SiGeC₁₄ (space group No. 44) by PW91 (remark: doubtful: it includes the strain energy of another functional's geometry) -> SiC₇–GeC₇ mixing energy (Amm2 endmembers as reference) 2.006 meV atom⁻¹